Simulation summary

pristine (10-10) surface of wurtzite ZnO, ordered monolayer of the carboxylic acid C19H38O2 (R-COOH → RCOO* + H*, R = octadecyl, H* on a surface anion), packing density 3.98 molecules/nm², 2 per supercell by BEEF-vdW on rev-vdW-DF2 geometries (remark: this kind of calculation missed its lab check; such changes were mostly too negative) → change in work function on coating (the step in the vacuum level, with no band bending) -0.53 eV
clean Co(0001) surface, surface Co atom (bonded to 9 Co, and to Cl and Mo of the adsorbate; 0.1 Å above the adsorbate-free surface's top heavy atom; one of 2 alike) beside the adsorbed product of the step MoCl3* → MoCl2* + Cl* (earlier: MoCl5 dissociates at its bond to Cl, then the fragment gives Cl to the face), adsorption density 1.19 nm⁻² by RPBE ΔSCF on r2SCAN+rVV10 geometries (remark: its lab check passed, but had no case like this; the product may have lower forms; about the mean of a spin-split line) → core-level Co 2p3/2 binding-energy shift (relative to the substrate's own line) -0.16 eV
reactant complex of the gas-phase abstraction Rh(EtCp)(CO)2 + NH2 → Rh(cyclo[C(CHCH3)CHCHCHCH])(CO)2 + NH3, multiplicity = 2 by PBE0-D3(BJ)//ωB97X-D3(BJ) (remark: not checked against measurements) → enthalpy at 298 K relative to the separated reactants -15.2 kJ/mol
a-In-Zn-O (cation ratio In:Zn = 1:1), O atom (bonded to 1 In and 2 Zn; 2.46 Å from the defect) at an O vacancy (charge 0; the missing O was bonded to 1 In and 3 Zn; nearest metals In at 1.5 Å, Zn at 1.9 Å, Zn at 2.2 Å, Zn at 2.9 Å and Zn at 3.3 Å) by r²SCAN (remark: such values missed their lab check; a learned potential made the glass; the sign means little, as η is near 1) → quadrupole coupling C_Q of ¹⁷O -4.18 MHz, field-gradient asymmetry η 0.94
wurtzite GaN in P6_3mc, No. 186, Be dopant on a Ga site paired with a P dopant on a N site, charge 0, Cs symmetry, local vibrational mode: the 5th highest of 6, in a phonon gap by r²SCAN → angle of the motion from the c axis (for the defect's Be) 38 degrees
hexagonal La2O3 in P-3m1, vanadium (V, which isn't a vacancy) on La's site, net spin 1 μB at charge +3 and 0 μB at charge +2 by HISS (remark: such values missed their lab check) → emission width at 0 K (electron capture at charge +3) 0.48 eV
HfO2/SiO2 (both amorphous) between (001)-oriented TiN electrodes with O added at an areal density of 1.7 nm⁻², N atom (bonded to 6 Ti at 2.07 to 2.12 Å; 3.0 Å from the defect's centre; 2.1 Å into the electrode from the electrode's outer plane against the amorphous HfO2) at an N vacancy (4.2 Å into the electrode from the electrode's outer plane against the amorphous HfO2) in a stack by r2SCAN ΔSCF (remark: atoms' shifts narrowly missed their lab check; one small model of the interface; the stack has a lower, rebuilt form) → core-level N 1s binding-energy shift (relative to the same atom without the defect) 0.11 eV
NiSi in Pnma, No. 62, unsupported 1.17-nm-thick nanosheet with (010) faces, made, 7-atomic-layer slab, ordered Cl adsorption on the top side at a coverage of 3.5 × 10¹⁴ atoms/cm², conduction along [001] at 300 K by PBEsol on rescaled r2SCAN geometries (remark: not checked against measurements) → ballistic conductance per width 6.13 G₀/nm, ballistic conductance per cross-sectional area 0.407 ×10¹⁵ S/m², ratio to the bulk's ballistic conductance per area 0.797, ratio to the bulk's conductivity (at the same constant relaxation time) 0.473, ratio to the clean film's ballistic conductance (along the same crystal direction) 0.892
reaction Al(dmap)* → Al* + dmap* on Al-terminated NiAl(100), dmap: 1-dimethylamino-2-propoxide by optB88-vdW//rev-vdW-DF2 (remark: the same calculation in rev-vdW-DF2 missed its lab check; DFT didn't follow the whole path) → activation barrier from the adsorbed reactant 0.93 eV
OH/H-terminated Ge(100)-(2×1), one OH and one H per dimer with the OH all on one side of the row, with 2.3 OH per nm² replaced by Cl, lateral cell area of 1.28 nm² by r2SCAN+rVV10 (remark: from a provisional projection) → mean Cl-Ge ICOHP (added Cl bonded to 1 Ge) -6.19 eV, mean Cl-Ge bond order ICOBI (added Cl bonded to 1 Ge) 0.87
rutile (TiO2), Rh dopant on a Ti site, charge 0, spin 1/2, about C2h symmetry, nucleus: O with 1 Rh at 1.95 Å and 2 Ti at 1.98 to 1.99 Å, 1.95 Å from the atom with the most spin, mean of 2 alike by HSE → net p spin on the atom (in its PAW sphere) 0.076 electrons
Cu(110) clean surface, reaction H2 → H* + H* (dissociative adsorption), 1.08 nm² slab cell by r2SCAN+rVV10 (remark: this method missed its lab check on barriers) → activation barrier (from the adsorbed state) 0.45 eV, transition-state energy (relative to the separated reactants) 0.28 eV, reverse barrier 0.90 eV, overall barrier (largest rise from any state to a later one) 0.45 eV
a-In-Ga-O (cation ratio In:Ga = 1:5), Ga atom (bonded to 4 O; 3.73 Å from the defect) at an O vacancy (charge 0; the missing O was bonded to 3 Ga; nearest metals Ga at 1.5 Å, Ga at 1.6 Å, Ga at 2.3 Å, In at 3.5 Å and Ga at 3.7 Å) by r²SCAN (remark: not checked against measurements; a learned potential made the glass; with the core hole its sign may differ) → initial-state Ga 1s binding-energy shift (relative to its element's mean in the defect-free film) -0.32 eV, initial-state Ga 1s binding-energy shift (relative to the same atom without the defect) -0.12 eV
β-Si3N4(0001) with 6.0 NH2 and 6.0 NH per nm², band of the Si-N stretch of NH2 bonded to Si (mixed with the motion of the slab's own bonds; 2 modes per cell) at the reacting site after the step N-H* + RuCp2 → N-Ru(C5H5)* + CpH, 1.5 nm² cell by rev-vdW-DF2 (remark: not checked against measurements; the product may have lower forms) → infrared intensity (per cell, field normal to the surface) 8.0 km/mol
O3 on the clean rutile GeO2(110) surface, adsorbed without dissociation, 0.93/nm² by r2SCAN+rVV10 → shortest bond from adsorbate O to surface Ge 2.32 Å, largest change in O-O bond length on adsorption 0.019 Å
interstitial H in amorphous In-Sn-Zn oxide (In:Sn:Zn = 1:1:1), 150-atom sample no. 3 by HISS (remark: a learned potential made the glass; not checked against measurements) → transition level below conduction band (+1/-1, between each charge's most stable site, counting only the hydride at -1) -0.77 eV, transition level below conduction band (+1/-1, between each charge's most stable site) -0.01 eV
OH-terminated m-HfO2(-111) (terminal OH: 2.3 nm⁻², bridging OH: 2.3 nm⁻²), I atom (bonded to Hf of the surface) of intact adsorbed SiI4, adsorption density 0.76 nm⁻² by r2SCAN ΔSCF on r2SCAN+rVV10 geometries (remark: its lab check passed, but had no case like this; partly dissociated, with a bond stretched by over 18%; at best metastable, as a reacted form is lower) → core-level I 3d5/2 binding energy (from the vacuum level of the adsorbate-free surface, calibrated to one measured line) 624.02 eV
ordered Hf0.5Zr0.5O2 in P-1, No. 2, Fe dopant on a Hf site, chemically ordered alloy by DD-RSH-CAM (remark: this charge state isn't settled) → distance from the Fe atom to its nearest neighbour, O (charge +4) 1.89 Å, displacement of the Fe atom from the lattice site (charge +4) 0.44 Å, distance from the Fe atom to its nearest neighbour, O (charge +3) 1.88 Å, displacement of the Fe atom from the lattice site (charge +3) 0.45 Å, distance from the Fe atom to its nearest neighbour, O (charge +2) 1.92 Å, displacement of the Fe atom from the lattice site (charge +2) 0.41 Å
gas-phase abstraction pathway from RhH(CO)4 + O to Rh(CO)4 + OH by PBE0-D3(BJ)//ωB97X-D3(BJ) (remark: the same calculation in ωB97M-V missed its lab check on transition metals' reaction enthalpies) → reaction enthalpy at 298 K -152.0 kJ/mol
the reaction SiH3CH3* → CH3* + SiH3* on Si-terminated CoSi2(111) precovered with 5.4 CH3 per nm², 1.12 nm² cell by rev-vdW-DF2 (remark: the surface itself rearranges) → C-Si distance in the transition state (breaking bond) 2.19 Å, magnitude of the transition state's imaginary frequency (rigid slab) 471 cm-1, net Bader charge on the adsorbate in the transition state -0.14 e, zero-point correction to the forward barrier -0.05 eV
zinc-blende InP in F-43m, Sb on In's site, net spin 0 μB at charge +2 and 1 μB at charge +1 by r²SCAN (remark: such barriers missed their lab check, and real ones can be far lower) → Marcus capture barrier (electron capture at charge +2) 0.05 eV, classical capture barrier from the configuration-coordinate curves (hole capture at charge +1) 0.10 eV, Marcus capture barrier (hole capture at charge +1) 0.09 eV
pristine TiN(100), C atom (in C10H24N3W; bonded to N and 3 C; one of 2 alike) of the adsorbed product of the step W(NtBu)2(NMe2)2 → W(NtBu)2(NMe2)* + NMe2*, adsorption density 0.86 nm⁻² by PBEsol ΔSCF on r2SCAN+rVV10 geometries (remark: not checked against measurements; the product may have lower forms; the hole is probably overscreened in this small cell; a charge-transfer final state, so the main line may lie higher) → core-level C 1s binding-energy shift (relative to C bonded to N and 3 C in gaseous W(NtBu)2(NMe2)2, after adding the adsorbate-free surface's work function) -1.40 eV
pristine MgO(100) surface, reaction Mg* + 2 HCl(g) + CH3CN(g) → Mg vacancy holding 2 H + MgCl2(CH3CN)(g) at a top Mg atom (originally bonded to 5 O), lateral cell area of 1.41 nm² by HSE06-D3(BJ)//r2SCAN+rVV10 (remark: not checked against measurements) → overall reaction energy per atom removed 0.18 eV
zinc-blende Si0.5Ge0.5 in F-43m, No. 216, Hg dopant on a Si site, an ordered alloy, charge 0, spin 1, about C3v symmetry, nucleus: Si with 4 Ge at 2.37 to 2.40 Å, 4.78 Å from the atom with the most spin, mean of 3 alike by HSE (remark: the ground state is unsure; the isotropic part lacks core polarization) → isotropic ²⁹Si hyperfine coupling a -2.84 MHz, axial ²⁹Si hyperfine coupling b (A∥ = a + 2b) -1.18 MHz
a shorted capacitor of polar (Pca21) Hf0.5Zr0.5O2 (111) between Ir(111) electrodes, 6 cation planes thick, ordered alloy, fcc Ir strained to fit the film, abrupt single-domain model, polarization counted from cubic fluorite, with 1/2 N added for each outermost cation at its top interface, at the top electrode by PBEsol on r2SCAN+rVV10 geometries (remark: the same calculation in r2SCAN+rVV10 missed its lab check; includes any change in the interface's bonding) → change in the electron barrier on polarization switching (pointing away from the electrode minus toward it) 0.48 eV
TaSi2 in P6222, free-standing 1.13 nm thick (10-11) film, 29 atomic layers, both faces Si-terminated and cut 0.67 Å above the next Si layer, 300 K, current along [11-2-3] by PBEsol on rescaled r2SCAN geometries (remark: not checked against measurements) → ballistic conductance per width (Fermi level shifted by -0.2 eV) 3.91 G₀/nm, ballistic conductance per width (Fermi level shifted by -0.1 eV) 3.94 G₀/nm, ballistic conductance per width (Fermi level shifted by +0.1 eV) 3.07 G₀/nm, ballistic conductance per width (Fermi level shifted by +0.2 eV) 2.65 G₀/nm
alpha-Al2O3 in R-3c, No. 167, C dopant on an O site paired with the H interstitial, total spin moment of 0 μB in the +3 charge state and 1 μB in the +2 charge state, with a metastable structure in the +2 charge state by HSE (remark: it has rearranged away from the named sites; one charge is never the lowest (negative U); one vibration describes it poorly; such values missed their lab check) → Huang Rhys factor (charge +3, from the geometry of charge +2) 33, effective phonon energy (charge +3, along the +3/+2 configuration coordinate) 89 meV, Huang Rhys factor (charge +2, from the geometry of charge +3) 67, effective phonon energy (charge +2, along the +3/+2 configuration coordinate) 58 meV
α-cristobalite SiO2(101) with 4.9 single silanols per nm², band of the bend of CH bonded to two O (the lower in wavenumber of 2 such; one mode per cell) at the reacting site after the step O-HfCl3* + HCOOH → O-HfCl2(O2CH)* + HCl (earlier: HfCl4 binds at O-H and loses Cl as HCl), 1.6 nm² cell by GGA-PBEsol (remark: not checked against measurements; another conformer than in r2SCAN+rVV10; the product may have lower forms) → infrared intensity (per cell, field normal to the surface) 6.3 km/mol
individual Ni adatom on Rh(111) at +1.5% (tensile) in-plane biaxial strain by GGA-PBEsol (remark: not checked against measurements) → hopping diffusion barrier in the easiest direction 0.161 eV
chlorine loss from adsorbed TiCl4 (TiCl4* → TiCl3* + Cl*) on the Si-terminated C54-TiSi2(111) slab carrying 8.8 preadsorbed CH3/nm², simulation cell of 1.36 nm² in the surface plane by RPBE//rev-vdW-DF2 (remark: the surface itself rearranges; may include a further rebuilding of the surface; it binds differently on the clean surface) → energy of the transition state less that on the clean surface, both relative to the gas 1.95 eV
gas-phase proton-transfer reaction Mo(CH3O)2F4 + CH3OH → Mo(CH3O)3F3 + HF by transition-state theory with Eckart tunneling on ωB97M-V//ωB97X-D3(BJ) (remark: this method missed its lab check on rates) → log10 of the rate constant in cm³ molecule⁻¹ s⁻¹ (100 °C, high-pressure limit) -21.0, log10 of the rate constant in cm³ molecule⁻¹ s⁻¹ (200 °C, high-pressure limit) -19.8, log10 of the rate constant in cm³ molecule⁻¹ s⁻¹ (300 °C, high-pressure limit) -18.9, log10 of the rate constant in cm³ molecule⁻¹ s⁻¹ (400 °C, high-pressure limit) -18.3
reaction Hf(MeCp)2(NH3)* → Hf(MeCp)2(NH2)* + H* on Hf/N-terminated HfN(100) by rev-vdW-DF2 (remark: this method missed its lab check) → activation barrier from the adsorbed reactant 0.39 eV